Simulation summary

m-hafnium(IV) oxide, P_O, on O bonded to 4 Hf at 2.20 Å on average, magnetization 0 μB per cell at charge +5 and 1 μB per cell at charge +4, not the lowest-energy form at charge +5 / HISS (remark: it has rearranged away from the named sites; one charge is never the lowest (negative U); an unsure charge correction; the host also self-traps holes; such values missed their lab check) / E_em^vert (h⁺ capture, initial q = +4) 0.39 eV / vertical valence-band-to-defect transition energy, initial charge +5 5.32 eV
alpha-aluminum(III) oxide (R-3c), P_O, spin state with total moment 1 μB for defect charge +4 and 0 μB for defect charge +3 / DFT-r2SCAN (remark: it has rearranged away from the named sites; an unsure charge correction; such energies were too low in their lab check) / vertical emission energy for radiative capture of an electron by the defect in charge state +4 3.17 eV / E_abs for electron photoemission to the conduction band from q = +3 (vertical) 6.53 eV / E_em^vert (h⁺ capture, initial q = +3) 0.62 eV / vertical valence-band-to-defect transition energy, initial charge +4 3.98 eV
4H-carborundum (P6₃mc), vanadium atom occupying a Si lattice site, k configuration on the Si sublattice, M(q = +1) = 0 μ_B, M(q = 0) = 1 μ_B / DD-r2SCAN (remark: such values missed their lab check) / vertical emission energy for radiative capture of an electron by the defect in charge state +1 1.94 eV / E_abs for electron photoemission to the conduction band from q = 0 (vertical) 2.66 eV / E_em^vert (h⁺ capture, initial q = 0) 0.84 eV / vertical valence-band-to-defect transition energy, initial charge +1 1.56 eV
α-quartz silicon(IV) oxide, Cuᵢ, total magnetization (μB): 1 for q = 0, 0 for q = -1, metastable minimum for q = -1 / DFT-HSE06 (remark: one charge is never the lowest (negative U); such energies were too low in their lab check) / vertical emission energy for radiative capture of an electron by the defect in charge state 0 0.47 eV / E_abs for electron photoemission to the conduction band from q = -1 (vertical) 3.50 eV / E_em^vert (h⁺ capture, initial q = -1) 4.32 eV / vertical valence-band-to-defect transition energy, initial charge 0 7.35 eV
diamond cubic Si (Fd-3m), Au on Si's site next to C on Si's site, net spin 0 μB at charge +1 and 1 μB at charge 0 / DFT-r2SCAN (remark: such energies were too low in their lab check) / vertical emission energy for radiative capture of an electron by the defect in charge state +1 0.61 eV / E_abs for electron photoemission to the conduction band from q = 0 (vertical) 0.73 eV / vertical valence-band-to-defect transition energy, initial charge +1 0.16 eV
beta-trisilicon tetranitride, Rh_Si, spin state with total moment 1 μB for defect charge 0 and 2 μB for defect charge -1 / HISS (remark: such values missed their lab check) / vertical emission energy for radiative capture of an electron by the defect in charge state 0 3.47 eV / E_abs for electron photoemission to the conduction band from q = -1 (vertical) 5.03 eV / E_em^vert (h⁺ capture, initial q = -1) 1.59 eV / vertical valence-band-to-defect transition energy, initial charge 0 3.16 eV
monoclinic zirconium(IV) oxide, Te_O, on O bonded to 3 Zr at 2.09 Å on average, magnetization 1 μB per cell at charge +1 and 0 μB per cell at charge 0 / DFT-HSE06 (remark: it has rearranged away from the named sites; one charge is never the lowest (negative U); such energies were too low in their lab check) / vertical emission energy for radiative capture of an electron by the defect in charge state +1 1.53 eV / E_abs for electron photoemission to the conduction band from q = 0 (vertical) 3.59 eV
monoclinic gallium sesquioxide, C_O, on O bonded to 3 Ga at 1.87 Å on average, magnetization 0 μB per cell at charge +2 and 1 μB per cell at charge +1, not the lowest-energy form at charge +2 / HISS (remark: one charge is never the lowest (negative U); a lower electronic state was found; such values missed their lab check) / vertical emission energy for radiative capture of an electron by the defect in charge state +2 1.62 eV / E_abs for electron photoemission to the conduction band from q = +1 (vertical) 4.96 eV
gallium mononitride (GaN), Ptᵢ, spin state with total moment 0 μB for defect charge +2 and 1 μB for defect charge +1 / DFT-HSE06 (remark: such energies were too low in their lab check) / vertical emission energy for radiative capture of an electron by the defect in charge state +2 1.75 eV / vertical valence-band-to-defect transition energy, initial charge +2 1.46 eV
bixbyite In2O3 (Ia-3), Cu on In's site, on the In site with 6 O neighbours at a mean 2.19 Å, net spin 2 μB at charge 0 and 1 μB at charge -1, in a metastable form at charge 0 / DD-r2SCAN (remark: such values missed their lab check) / vertical emission energy for radiative capture of an electron by the defect in charge state 0 0.62 eV / E_abs for electron photoemission to the conduction band from q = -1 (vertical) 2.62 eV
hexagonal lanthanum sesquioxide (P-3m1), v_O, on O bonded to 6 La at 2.73 Å on average, magnetization 0 μB per cell at charge +2 and 1 μB per cell at charge +1, not the lowest-energy form at charge +2 / DFT-HSE06 (remark: such energies were too low in their lab check) / vertical emission energy for radiative capture of an electron by the defect in charge state +2 1.15 eV / E_abs for electron photoemission to the conduction band from q = +1 (vertical) 3.02 eV
indium gallium zinc oxide (InGaZnO₄) (P2/m), (Hᵢ–Sn_Ga) defect complex, ordered cation arrangement, net magnetization 1 μB (q = +1), 0 μB (q = 0), local-minimum rather than ground-state structure for q = +1 / HISS (remark: one charge is never the lowest (negative U); the pair isn't bound at some charges; such values missed their lab check) / vertical emission energy for radiative capture of an electron by the defect in charge state +1 0.27 eV / E_abs for electron photoemission to the conduction band from q = 0 (vertical) 3.65 eV / E_em^vert (h⁺ capture, initial q = 0) 0.39 eV / vertical valence-band-to-defect transition energy, initial charge +1 3.77 eV
zinc-blende SiGe (F-43m), (v_Si–C_Si) defect complex, ordered compound, not a random alloy, M_tot(q = 0) = 0 μB, M_tot(q = -1) = 1 μB / DFT-HSE06 (remark: the same atoms are lower as another defect; the spin is unsure; such energies were too low in their lab check) / vertical emission energy for radiative capture of an electron by the defect in charge state 0 0.50 eV / E_abs for electron photoemission to the conduction band from q = -1 (vertical) 0.82 eV / E_em^vert (h⁺ capture, initial q = -1) 0.27 eV / vertical valence-band-to-defect transition energy, initial charge 0 0.59 eV
cubic BAs (F-43m), vacancy of B, net spin 2 μB at charge -1 and 1 μB at charge -2 / DFT-HSE06 (remark: the spin is unsure; such energies were too low in their lab check) / vertical emission energy for radiative capture of an electron by the defect in charge state -1 0.55 eV / E_abs for electron photoemission to the conduction band from q = -2 (vertical) 0.81 eV / E_em^vert (h⁺ capture, initial q = -2) 1.02 eV / vertical valence-band-to-defect transition energy, initial charge -1 1.28 eV
germanium (Ge), O_Ge, spin state with total moment 1 μB for defect charge -1 and 0 μB for defect charge -2 / DFT-HSE06 (remark: it has rearranged away from the named sites; such energies were too low in their lab check) / vertical emission energy for radiative capture of an electron by the defect in charge state -1 0.07 eV / E_abs for electron photoemission to the conduction band from q = -2 (vertical) 0.33 eV / E_em^vert (h⁺ capture, initial q = -2) 0.46 eV / vertical valence-band-to-defect transition energy, initial charge -1 0.72 eV